Simulation summary

We ran r2SCAN+rVV10 on KSc2F7 (C2/m) and found that its formation energy from the elements is -4.10 eV per atom.